Computed values

Task: estimate the LAK ΔSCF on r²SCAN geometries result for the nearest metal to an H on metal at an O vacancy holding one H (charge -1; with two electrons trapped on metals) in InGaZnO4 quenched into the amorphous state at 3 K ps⁻¹ (remark: not checked against measurements; a learned potential made the glass; without the cell's charged background, about 0.2 eV higher per unit of positive charge; some sites may ionize in a larger cell; some sites include a lasting rearrangement of the glass; most sites are probably less stable than at charge +1).
Answer: average Zn 2p chemical shift at 14 zinc sites from the mean zinc binding energy in the defect-free film 0.02 eV, minimum Zn 2p core-level shift (CLS) across 14 Zn sites, referenced to the mean Zn binding energy in the defect-free film -0.43 eV, Eb(Zn 2p, highest of 14 Zn sites) − Eb(Zn 2p, defect-free film mean) 0.29 eV, Zn 2p core-level shift (CLS) from the mean Zn 2p binding energy of the defect-free film, averaged over the 11 sites with 3 O and 1 H nearest neighbours 0.07 eV and Zn 2p core-level shift (CLS) from the mean Zn 2p binding energy of the defect-free film, averaged over the 3 sites with 4 O and 1 H nearest neighbours -0.18 eV

Q: What does LAK on r²SCAN geometries give for indium-doped diamond (Fd-3m, 3.12% of C sites substituted, 5.5×10²¹ cm⁻³) (neutral dopants in a periodic supercell, undoped r2SCAN lattice parameters, without SOC) (remark: not checked against measurements; its carriers are neither clearly free nor bound)?
A: The doping-induced energy shift of the bottom level of the split CB edge manifold is 0.166 eV, the spectral weight of the lowest level of the split conduction band edge is 73 %, the dopant-induced shift of the second-lowest CBM sublevel is 1.094 eV and the fraction of conduction-band-edge spectral weight in the second lowest of the split levels is 11 %.